Simulation summary

According to rev-vdW-DF2 with HSE06 band edges, interstitial Ti in AlSb (F-43m) (with the pure elements as reservoirs) (remark: a lower state may be missing; not checked against measurements) has a defect formation energy E^f for a mid-gap Fermi level of 1.39 eV and a favored charge state for the Fermi level at the gap center of 1 e. At the HSE06 level, H in an interstitial position in A-La2O3 (with the pure elements as reservoirs) (remark: a lower state may be missing; not checked against measurements) shows a defect formation energy E^f for a mid-gap Fermi level of 0.01 eV, a favored charge state for the Fermi level at the gap center of 1 e and a formation energy in the +1 charge state with the Fermi level at the valence band maximum of -2.63 eV. At the HSE06 level, K on Si's site in Si2ON2 (Cmc21) (with the pure elements as reservoirs) (remark: not checked against measurements) shows a defect formation energy E^f for a mid-gap Fermi level of 8.89 eV, a favored charge state for the Fermi level at the gap center of -2 e, a formation energy in the +2 charge state with the Fermi level at the valence band maximum of 8.47 eV, a formation energy in the +1 charge state with the Fermi level at the valence band maximum of 9.40 eV, a formation energy in the -1 charge state with the Fermi level at the valence band maximum of 12.82 eV and a formation energy in the -2 charge state with the Fermi level at the valence band maximum of 15.49 eV. According to r2SCAN+rVV10 with HSE06 band edges, Cu in an interstitial position in As2Se3 (C2/m) (with the pure elements as reservoirs) (remark: a lower state may be missing; not checked against measurements) has a defect formation energy E^f for a mid-gap Fermi level of 0.37 eV and a favored charge state for the Fermi level at the gap center of 1 e. According to r2SCAN with HSE06 band edges, Sn substituting for Al in Y3Al5O12 garnet (on the 16a site with 6 O neighbours at a mean 1.92 Å, with the pure elements as reservoirs) (remark: not checked against measurements) has a defect formation energy E^f for a mid-gap Fermi level of 4.07 eV and a favored charge state for the Fermi level at the gap center of 1 e. At the HSE06 level, Ru on C's site in 3C-SiC (F-43m) (with the pure elements as reservoirs) (remark: a hybrid suits this metal reservoir poorly; not checked against measurements) shows a defect formation energy E^f for a mid-gap Fermi level of 4.78 eV, a favored charge state for the Fermi level at the gap center of 0.00 e, a formation energy in the +2 charge state with the Fermi level at the valence band maximum of 3.34 eV, a formation energy in the +1 charge state with the Fermi level at the valence band maximum of 3.91 eV and a formation energy in the 0 charge state with the Fermi level at the valence band maximum of 4.78 eV. According to rev-vdW-DF2 with HSE06 band edges, Ru in an interstitial position in anatase TiO2 (with the pure elements as reservoirs) (remark: a lower state may be missing; an unsure finite-size correction; the guest may have taken a host atom's site; not checked against measurements) has a defect formation energy E^f for a mid-gap Fermi level of -0.36 eV and a favored charge state for the Fermi level at the gap center of 4 e. At the rev-vdW-DF2 with HSE06 band edges level, interstitial B in alpha-AlF3 (R-3c) (with the pure elements as reservoirs) (remark: a lower state may be missing; not checked against measurements) shows a defect formation energy E^f for a mid-gap Fermi level of 4.21 eV and a favored charge state for the Fermi level at the gap center of 1 e. According to r2SCAN+rVV10 with HSE06 band edges, As in an interstitial position in rhombohedral MoS2 (with the pure elements as reservoirs) (remark: a lower state may be missing; not checked against measurements) has a defect formation energy E^f for a mid-gap Fermi level of 4.25 eV and a favored charge state for the Fermi level at the gap center of -1 e. According to HSE06, Ni substituting for Zr in monoclinic ZrO2 (with the pure elements as reservoirs) (remark: a hybrid suits this metal reservoir poorly; not checked against measurements) has a defect formation energy E^f for a mid-gap Fermi level of 8.02 eV, a favored charge state for the Fermi level at the gap center of -2 e, a formation energy in the +2 charge state with the Fermi level at the valence band maximum of 8.73 eV, a formation energy in the +1 charge state with the Fermi level at the valence band maximum of 9.49 eV, a formation energy in the -1 charge state with the Fermi level at the valence band maximum of 11.90 eV and a formation energy in the -2 charge state with the Fermi level at the valence band maximum of 13.29 eV. At the HSE06 level, Cr substituting for In in zincblende InAs (with the pure elements as reservoirs) (remark: a hybrid suits this metal reservoir poorly; not checked against measurements) shows a defect formation energy E^f for a mid-gap Fermi level of 1.25 eV, a favored charge state for the Fermi level at the gap center of 0.00 e, a formation energy in the +1 charge state with the Fermi level at the valence band maximum of 1.23 eV and a formation energy in the 0 charge state with the Fermi level at the valence band maximum of 1.25 eV. At the r2SCAN with HSE06 band edges level, C substituting for Al in zincblende AlAs (F-43m) (with the pure elements as reservoirs) (remark: not checked against measurements) shows a defect formation energy E^f for a mid-gap Fermi level of 5.50 eV and a favored charge state for the Fermi level at the gap center of 1 e.